We ran DFT (PBEsol) on cubic Ba₂ZnSeO₆ (#225) and found that its elastic stiffness c11 is 173.0 GPa, its elastic stiffness c12 is 111.9 GPa and its elastic stiffness c44 is 94.93 GPa.

When hexagonal HfNb₆P₄ (#187) is calculated with DFT (r2SCAN) (remark: doubtful: the cell is unstable against strain in DFT), the elastic stiffness c11 is 203.8 GPa, the elastic stiffness c12 is 266.5 GPa, the elastic stiffness c13 is 144.8 GPa, the elastic stiffness c33 is 262.9 GPa and the elastic stiffness c44 is 83.10 GPa.

We ran SevenNet-0 (machine-learned potential) on trigonal Pt₂Co₃ (#164) and found that its elastic stiffness c11 is -297.0 GPa, its elastic stiffness c12 is 650.3 GPa, its elastic stiffness c13 is 74.99 GPa, its elastic stiffness c33 is 303.5 GPa and its elastic stiffness c44 is -257.3 GPa.

We ran DFT (PBEsol) on tetragonal Fr₂NaLiSe₂ (#115) (on the lattice of Fr2NaLiTe2) and found that its elastic stiffness c11 is 16.54 GPa, its elastic stiffness c12 is 1.47 GPa, its elastic stiffness c13 is -0.62 GPa, its elastic stiffness c33 is -5.36 GPa and its elastic stiffness c44 is 4.40 GPa.

We ran PET-OMat-S+D3(BJ) (machine-learned potential) on KNa2VSe4 (I-42m) and found that its elastic stiffness c11 is 44.89 GPa, its elastic stiffness c12 is 19.08 GPa, its elastic stiffness c13 is 12.98 GPa, its elastic stiffness c33 is 24.71 GPa and its elastic stiffness c44 is 1.99 GPa.

When tetragonal Au₄Ge (#125) is calculated with PET-OMAD-S (machine-learned potential), the elastic stiffness c11 is 189.0 GPa, the elastic stiffness c12 is 118.0 GPa, the elastic stiffness c13 is 111.4 GPa, the elastic stiffness c33 is 119.0 GPa and the elastic stiffness c44 is -20.82 GPa.

We ran DFT (PBEsol) on cubic TiFeSi₂ (#225) (remark: doubtful: the cell is unstable against strain in DFT) and found that its elastic stiffness c11 is 154.1 GPa, its elastic stiffness c12 is 169.2 GPa and its elastic stiffness c44 is -65.97 GPa.

When rhombohedral MgLa₄Ag₂Zn (#166) (on the lattice of MgSc4Ag2Zn) is calculated with PET-OMat-S (machine-learned potential), the elastic stiffness c11 is 211.4 GPa, the elastic stiffness c12 is 144.8 GPa, the elastic stiffness c13 is 106.3 GPa, the elastic stiffness c33 is 238.7 GPa and the elastic stiffness c44 is 5.92 GPa.

When tetragonal LaAu₄Al₃ (#123) (on the lattice of LaAu4Ga3) is calculated with hybrid DFT (HSE06), the elastic stiffness c11 is 143.2 GPa, the elastic stiffness c12 is 57.13 GPa, the elastic stiffness c13 is 77.73 GPa, the elastic stiffness c33 is 171.9 GPa, the ν (Hill average) is 0.355 and the longitudinal sound velocity v_l (polycrystalline) is 3.658 km/s.

We ran SevenNet-l3i5 (machine-learned potential) on tetragonal Zn₄NiMnGa₂ (#123) (remark: not the ground state) and found that its elastic stiffness c11 is 127.7 GPa, its elastic stiffness c12 is 60.87 GPa, its elastic stiffness c13 is 81.27 GPa, its elastic stiffness c33 is 187.5 GPa and its elastic stiffness c44 is 33.31 GPa.

We ran PET-OMAD-S (machine-learned potential) on rhombohedral Ge₄SnSe₂Te₃ (#160) and found that its elastic stiffness c11 is 83.76 GPa, its elastic stiffness c12 is 24.01 GPa, its elastic stiffness c13 is 30.32 GPa, its elastic stiffness c33 is 40.24 GPa and its elastic stiffness c44 is -35.70 GPa.

We ran vdW-DF2 on tetragonal PdNiSn (#129) (remark: doubtful: the cell is unstable against strain in DFT) and found that its elastic stiffness c11 is 108.4 GPa, its elastic stiffness c12 is 73.74 GPa, its elastic stiffness c13 is 80.95 GPa, its elastic stiffness c33 is 140.6 GPa and its elastic stiffness c44 is -11.43 GPa.

We ran SevenNet-0 (machine-learned potential) on cubic PdZn₇ (#225) and found that its elastic stiffness c11 is 94.84 GPa, its elastic stiffness c12 is 75.96 GPa and its elastic stiffness c44 is -8.57 GPa.

When tetragonal Ca₂ZrTiN₄ (#99) is calculated with PET-MAD-S 1.6 (machine-learned potential), the elastic stiffness c11 is 126.3 GPa, the elastic stiffness c12 is 147.9 GPa, the elastic stiffness c13 is 88.80 GPa, the elastic stiffness c33 is 199.5 GPa and the elastic stiffness c44 is 56.07 GPa.

When tetragonal Mn₃FeNi₄ (#139) is calculated with SevenNet-0 (machine-learned potential) (remark: doubtful: it relaxed to a cell whose proportions differ from the given one's by over 8%), the elastic stiffness c11 is 192.7 GPa, the elastic stiffness c12 is 81.44 GPa, the elastic stiffness c13 is 143.3 GPa, the elastic stiffness c33 is 149.9 GPa and the elastic stiffness c44 is 65.57 GPa.

When rhombohedral Pd₃Pt₂Fe₃ (#166) is calculated with MACE-MPA-0 (machine-learned potential) (remark: not the ground state), the elastic stiffness c11 is 267.6 GPa, the elastic stiffness c12 is 170.9 GPa, the elastic stiffness c13 is 115.1 GPa, the elastic stiffness c33 is 282.2 GPa and the elastic stiffness c44 is 23.51 GPa.

We ran PET-OMat-S (machine-learned potential) on rhombohedral PdAuSn (#160) and found that its elastic stiffness c11 is 85.19 GPa, its elastic stiffness c12 is 78.65 GPa, its elastic stiffness c13 is 84.88 GPa, its elastic stiffness c33 is 131.4 GPa and its elastic stiffness c44 is 43.17 GPa.

We ran PET-OMat-S (machine-learned potential) on trigonal Co₂Pb₃ (#164) and found that its elastic stiffness c11 is 75.59 GPa, its elastic stiffness c12 is 57.52 GPa, its elastic stiffness c13 is 49.33 GPa, its elastic stiffness c33 is 100.6 GPa and its elastic stiffness c44 is 23.43 GPa.

When cubic Zr₃Ir (#223) (on the lattice of Nb3Ir) is calculated with MACE-MPA-0 (machine-learned potential), the elastic stiffness c11 is 253.5 GPa, the elastic stiffness c12 is 199.2 GPa and the elastic stiffness c44 is -31.64 GPa.

We ran DFT (r2SCAN) on trigonal CsSnPBr₆ (#149) and found that its elastic stiffness c11 is 16.37 GPa, its elastic stiffness c12 is 18.30 GPa, its elastic stiffness c13 is 9.25 GPa, its elastic stiffness c33 is 12.41 GPa and its elastic stiffness c44 is 4.46 GPa.

When tetragonal K₂CdGeSe₄ (#82) is calculated with PET-MAD-S 1.6 (machine-learned potential), the elastic stiffness c11 is 54.87 GPa, the elastic stiffness c12 is 18.99 GPa, the elastic stiffness c13 is 17.69 GPa, the elastic stiffness c33 is 21.15 GPa and the elastic stiffness c44 is 9.72 GPa.

We ran SevenNet-0 (machine-learned potential) on trigonal CuSiF₆ (#163) and found that its elastic stiffness c11 is 66.84 GPa, its elastic stiffness c12 is 23.92 GPa, its elastic stiffness c13 is 22.59 GPa, its elastic stiffness c33 is 108.5 GPa and its elastic stiffness c44 is -32.79 GPa.

We ran MACE-MPA-0 (machine-learned potential) on HgWO4 (I41/a) (remark: doubtful: the cell is unstable against strain in DFT) and found that its elastic stiffness c11 is 88.61 GPa, its elastic stiffness c12 is 71.74 GPa, its elastic stiffness c13 is 85.01 GPa, its elastic stiffness c33 is 103.2 GPa and its elastic stiffness c44 is -15.90 GPa.

We ran PET-MAD-S 1.6 (machine-learned potential) on rhombohedral AgYPo₂ (#166) and found that its elastic stiffness c11 is 65.43 GPa, its elastic stiffness c12 is 33.80 GPa, its elastic stiffness c13 is 32.02 GPa, its elastic stiffness c33 is 56.89 GPa and its elastic stiffness c44 is -8.77 GPa.

We ran PET-MAD-S 1.6 (machine-learned potential) on Sn4Si2TeSe (P-6m2) and found that its elastic stiffness c11 is 69.16 GPa, its elastic stiffness c12 is 55.22 GPa, its elastic stiffness c13 is 38.56 GPa, its elastic stiffness c33 is 104.5 GPa and its elastic stiffness c44 is -8.42 GPa.

When tetragonal ZrNbMn₂ (#123) is calculated with SevenNet-0 (machine-learned potential), the elastic stiffness c11 is 276.2 GPa, the elastic stiffness c12 is 139.2 GPa, the elastic stiffness c13 is 130.8 GPa, the elastic stiffness c33 is 250.2 GPa and the elastic stiffness c44 is -3.84 GPa.

We ran DFT (PBEsol) on hexagonal Ca₃Ta₂O₃S₄ (#173) and found that its elastic stiffness c11 is -427.6 GPa, its elastic stiffness c12 is 563.7 GPa, its elastic stiffness c13 is 50.14 GPa, its elastic stiffness c33 is 131.4 GPa and its elastic stiffness c44 is 28.56 GPa.

When BaAl2Mn2O8 (P-3) is calculated with SevenNet-l3i5 (machine-learned potential), the elastic stiffness c11 is 76.20 GPa, the elastic stiffness c12 is 67.84 GPa, the elastic stiffness c13 is 46.74 GPa, the elastic stiffness c33 is 89.70 GPa and the elastic stiffness c44 is -11.47 GPa.

We ran PET-OMat-S (machine-learned potential) on tetragonal Ti₂WGa₂ (#127) and found that its elastic stiffness c11 is 191.0 GPa, its elastic stiffness c12 is 210.6 GPa, its elastic stiffness c13 is 99.62 GPa, its elastic stiffness c33 is 212.1 GPa and its elastic stiffness c44 is 106.2 GPa.

We ran SevenNet-l3i5 (machine-learned potential) on tetragonal La₂Ni₄AuSi₃ (#115) and found that its elastic stiffness c11 is 156.5 GPa, its elastic stiffness c12 is 92.02 GPa, its elastic stiffness c13 is 107.2 GPa, its elastic stiffness c33 is 174.6 GPa and its elastic stiffness c44 is -136.2 GPa.

We ran DFT (PBEsol) on cubic Li₂Se (#224) (remark: doubtful: the cell is unstable against strain in DFT) and found that its elastic stiffness c11 is 16.53 GPa, its elastic stiffness c12 is 21.71 GPa and its elastic stiffness c44 is 4.03 GPa.

We ran SevenNet-0 (machine-learned potential) on tetragonal In₂O₂Te (#139) (on the lattice of Bi2O2Te) and found that its elastic stiffness c11 is 65.90 GPa, its elastic stiffness c12 is 51.52 GPa, its elastic stiffness c13 is -6.58 GPa, its elastic stiffness c33 is 17.47 GPa and its elastic stiffness c44 is -33.50 GPa.